Compound & Space group & System & Functional & Remark & Result \\
\hline
UFeC2 & P4/nmm & Lu substitutional on U, 1 out of 8 & LDA+SOC & - & N(E) within ~0.4 eV of EF 1.188 states/eV per atom \\
CaMgAu4In2 & R-3m & - & HSE06 & - & theoretical band gap 0.0 eV \\
MgV2O6 & C2/c & (001) surface, 10.8 Å film & r2SCAN+rVV10 & - & surface energy σ 1.0 J m-2 \\
Pd3V2S8 & P-3m1 & free-standing 2D crystal, 1 ML & r2SCAN+D3(BJ)-ATM & - & electron affinity χ 5.2 eV \\
SrPt4Ga2Al & R-3m & - & r2SCAN+SOC & - & N(E) within ~0.4 eV of EF 0.356 states/eV per atom \\
orthorhombic copper metagermanate & - & - & rev-vdW-DF2 & - & magnetic moment per atom 0.2 μB per atom \\
Nb2IrRh & P4/mmm & neutral Nb antisite on the Ir site, 32-atom cell, chemical potentials of the pure elements & r2SCAN+D3(BJ)+SOC & doubtful: it includes the strain energy of another functional's geometry & energy of formation 1.8 eV \\
ScMnRh6 & Pmmm & neutral Sc-site vacancy, 32 atoms/cell & r2SCAN & - & N(E) within ~0.4 eV of EF 1.053 states/eV per atom; total spin magnetic moment of the cell 0.001 μB; largest atomic spin magnetic moment 3.881 μB \\
MgInBr3 & Pnma & (010) slab, thickness t = 5.9 Å & AM05 & doubtful: it includes the strain energy of another functional's geometry & surface energy σ 0.2 J m-2 \\
ordered Mg0.25Cd0.25Zn0.5Te & P3m1 & (11-20) slab, thickness t = 6.6 Å & HISS & - & theoretical band gap 3.3 eV \\
BaMgBiH & P3m1 & (11-20) slab, thickness t = 9.6 Å & HISS & - & valence band maximum below the vacuum level 4.6 eV \\
ZrHg & P4/mmm & Ti substitutional on Zr, 1 out of 16 & HSE06 & doubtful: the cells may be in different spin or electronic states, so their differences needn't come from the stated change & ΔE_sub -0.3 eV \\
CoPtCu3 & Cm & - & PET-OMat-S (machine-learned potential) & - & Hill-averaged shear modulus GH 66.18 GPa; Hill Young's modulus EH 175.6 GPa; Hill-averaged Poisson ratio 0.327; polycrystalline longitudinal elastic wave velocity vl 4.694 km s⁻¹; transverse acoustic velocity vT in polycrystalline form 2.381 km s⁻¹; Debye temperature ΘD from the average sound velocity 341.0 K \\
MnAgAl2 & P4/mmm & (110) slab, thickness t = 5.9 Å & r2SCAN & - & workfunction 4.6 eV \\
CoAl3 & P-3m1 & - & SevenNet-l3i5 (machine-learned potential) & - & c44 24.60 GPa; Hill-averaged Poisson ratio 0.386; polycrystalline longitudinal elastic wave velocity vl 5.995 km s⁻¹; transverse acoustic velocity vT in polycrystalline form 2.587 km s⁻¹; Debye temperature ΘD from the average sound velocity 357.5 K \\
VIr3 & Pm-3m & As substituting for Ir, 1 in 24 & PBEsol & - & N(E) within ~0.4 eV of EF 0.752 states/eV per atom \\
LuInSc2Tl4Se8 & C2/m & - & r2SCAN & - & Lu–neighbour distance averaged over the 6 closest atoms 2.809 Å; In–neighbour distance averaged over the 6 closest atoms 2.788 Å \\
ordered PtSe1.5Te0.5 & P3m1 & - & BEEF-vdW & - & N(E) within ~0.4 eV of EF 0.317 states/eV per atom \\
ordered Ga0.5Al0.25In0.25Te0.5S0.5 & Cm & - & r2SCAN+D3(BJ) & - & CBM effective mass 0.18 mₑ \\
ordered Mg0.75Zn0.25O & Pm & - & PBEsol & - & Zn–neighbour distance averaged over the 4 closest atoms 1.988 Å; Mg–neighbour distance averaged over the 4 closest atoms 1.973 Å \\
AuCu3-type TmPt3 & - & - & LDA (VWN) & - & magnetic moment per atom 0.5 μB per atom \\
MgTl2Cl4 & C2/m & O substituting for Cl (2-fold site), 8.33% O & PBEsol & - & total spin magnetic moment of the cell 1 μB; largest atomic spin magnetic moment 0.228 μB \\
TiMo2Ge6 & C222 & - & r2SCAN-L & - & N(E) within ~0.4 eV of EF 0.405 states/eV per atom \\
Zn2Mo3O8 & P6_3mc & Au substitutional on Mo, 1 out of 6 & HSE06 & doubtful: the cells may differ in a second way, such as a distortion that only some of them made, so their differences needn't come from the stated change & ΔE_sub 7.2 eV \\